[r2SCAN] monazite lanthanum phosphate: mass per unit volume = 5.03 g cm⁻³, E_compound − E_competing phases = -179 meV/atom, cohesive energy E_c = 6.41 eV atom⁻¹; vs experiment: density 5.08 g/cm³ (monazite, calculated from cell)
[PBEsol] Li2CaSi3 [P6/mmm]: mass per unit volume = 2.38 g cm⁻³, D(E_F) = 0.25 per eV per atom
[r2SCAN+rVV10] SbS2 [C2/m]: mass per unit volume = 4.08 g cm⁻³, cohesive energy E_c = 3.21 eV atom⁻¹
[r2SCAN] K3Ag2Cl5 [Imm2, no. 44]: mass per unit volume = 3.14 g cm⁻³, E_compound − E_competing phases = 24 meV/atom, cohesive energy E_c = 3.05 eV atom⁻¹
[r2SCAN] calcium azide (Ca(N3)2) [Fddd, no. 70]: mass per unit volume = 2.24 g cm⁻³, E_compound − E_competing phases = 86 meV/atom, cohesive energy E_c = 4.60 eV atom⁻¹; vs experiment: density 2.2 g/cm³
[r2SCAN] Na2BaHgSb2 [P3m1, no. 156]: mass per unit volume = 5.78 g cm⁻³, E_compound − E_competing phases = -7 meV/atom, cohesive energy E_c = 2.34 eV atom⁻¹, D(E_F) = 0.03 per eV per atom
[r2SCAN] clinopyroxene CaZnGe2O6 [C2/c]: mass per unit volume = 4.82 g cm⁻³, E_compound − E_competing phases = 10 meV/atom, cohesive energy E_c = 4.99 eV atom⁻¹
[r2SCAN] Rb3Nb3O6(BO3)2 [P31m]: mass per unit volume = 4.56 g cm⁻³, E_compound − E_competing phases = -18 meV/atom, cohesive energy E_c = 6.13 eV atom⁻¹
[r2SCAN] MoAu2 [P6/mmm]: mass per unit volume = 15.83 g cm⁻³, cohesive energy E_c = 3.82 eV atom⁻¹, D(E_F) = 0.358 per eV per atom
[r2SCAN] Na2LiAlF6 [R-3, no. 148]: mass per unit volume = 3.09 g cm⁻³, E_compound − E_competing phases = 8 meV/atom, cohesive energy E_c = 4.69 eV atom⁻¹
[r2SCAN+D4] mercury(II) bromide iodide (HgIBr) [Cmc2_1, no. 36]: mass per unit volume = 6.07 g cm⁻³, E_compound − E_competing phases = 5 meV/atom
[PBEsol] NaSrAu4 [P6/mmm, no. 191]: mass per unit volume = 11.21 g cm⁻³, D(E_F) = 0.27 per eV per atom